DFT results

Calculations on the initial uptake of MoO2Cl2 after the inhibitor butylphosphonic acid (100 Pa; a layer with a one-molecule gap in each cell wherever it stays) on natively oxidised molybdenum (modelled by amorphous MoO3 with 4.1 OH per square nanometre) against amorphous HfO2 with 6.7 OH per square nanometre (precursor pressure of 10 Pa) with transition-state theory on optB88-vdW//r2SCAN+rVV10 (no better than guessing on published processes) (remark: r2SCAN+rVV10 missed its lab check on sticking probabilities; first steps on ideal surfaces, not a film's selectivity; one patch of a glass that a learned potential made; the limits are for a further step that takes 1 s or no time; this approach missed its lab check on selectivity; uptake on HfO2 is rough; uptake on oxidised Mo is rough) yield a lower limit of log10 of the uptake rate on oxidised Mo over that on HfO2 (250 °C) of -3.2, a lower limit of log10 of the uptake rate on oxidised Mo over that on HfO2 (400 °C) of -3.1, a lower limit of log10 of the uptake rate on oxidised Mo over that on HfO2 (550 °C) of -2.6, a upper limit of log10 of the uptake rate on oxidised Mo over that on HfO2 (250 °C) of -0.3, a upper limit of log10 of the uptake rate on oxidised Mo over that on HfO2 (400 °C) of -0.2 and a upper limit of log10 of the uptake rate on oxidised Mo over that on HfO2 (550 °C) of -0.2.